DFT results

Task: estimate the r²SCAN result for Al$_4$RuCaAs$_2$ [R-3m].
Answer: bulk elastic modulus 82 GPa

Task: estimate the r²SCAN result for VCrPdAu [I-4m2].
Answer: bulk elastic modulus 146 GPa

Task: estimate the r2SCAN+rVV10 result for K$_4$GeTe$_4$ [P-43n].
Answer: bulk elastic modulus 17 GPa

Task: estimate the r²SCAN result for Nb$_4$InO$_6$ [P4/mmm].
Answer: bulk elastic modulus 197 GPa

Q: What does r²SCAN give for Tc$_2$YGe$_2$ [I4/mmm]?
A: The bulk elastic modulus is 138 GPa.

Task: estimate the r2SCAN+rVV10 result for β-NaFeO2-type ZnGeN$_2$.
Answer: bulk elastic modulus 190 GPa

Q: What does r²SCAN give for TbB12 [Fm-3m]?
A: The bulk elastic modulus is 225 GPa.

Task: estimate the PBEsol result for Ga$_2$Ni [Fm-3m].
Answer: bulk elastic modulus 122 GPa